{"formula": "MgCdZn8Te10", "sg": "P1", "case": "neutral H interstitial, 40-atom cell, from the pure elements", "xc": "WC", "remark": "doubtful: it includes the strain energy of another functional's geometry", "energy of formation [eV]": 1.64}
{"formula": "pyrite-type PdN2", "sg": "Pa-3", "case": "neutral N vacancy, 48-atom cell, Pd-rich", "xc": "PET-OMat-S (machine-learned potential)", "energy of formation [eV]": 2.06}
{"formula": "IrAg2CuAl4", "sg": "No. 156", "case": "neutral oxygen interstitial (O_i), 32-atom cell, from the pure elements", "xc": "DFT (r2SCAN)", "energy of formation [eV]": -2.25}
{"formula": "Ge2BiSb3Te8", "sg": "No. 8", "case": "neutral tellurium vacancy defect (Vac_Te) (site 4 of 8), 42-atom cell, from the pure elements", "xc": "DFT (LDA)", "remark": "doubtful: it includes the strain energy of another functional's geometry", "energy of formation [eV]": 1.87}
{"formula": "Cd3Ga2GeO8", "sg": "Cm", "case": "neutral O vacancy (site 5 of 8), 28-atom cell, from the pure elements", "xc": "BEEF-vdW", "energy of formation [eV]": 2.46}
{"formula": "VMoIr6", "sg": "P-6m2", "case": "neutral O interstitial, 24-atom cell, from the pure elements", "xc": "DFT-PBEsol", "energy of formation [eV]": 1.83}
{"formula": "Hf3Ti2N5", "sg": "I4/mmm", "case": "neutral Hf vacancy (site 2 of 2), 50-atom cell, from the pure elements", "xc": "PET-OMat-S (machine-learned potential)", "energy of formation [eV]": 2.36}
{"formula": "Be3CdZn3S7", "sg": "No. 160", "case": "neutral lithium interstitial (Li_i), 42-atom cell, from the pure elements", "xc": "PBEsol+D3(BJ)", "remark": "doubtful: it includes the strain energy of another functional's geometry", "energy of formation [eV]": 0.25}